Computed values

With optB86b-vdW, we obtain for a bilayer of ZrSSe (S-Zr-Se from the bottom) on GaSe midway between AbbA BaC and AbbA CbA stacking (sites labeled bottom to top, uppercase for anions and lowercase for cations, strained to the same lattice parameter) (remark: not checked against measurements; sensitive to the choice of valence shells) a ΔE_stack w.r.t. AbbA BaC of 5.91 meV per unit cell and a vertical separation between the closest atomic planes of neighboring layers of 3.193 Å.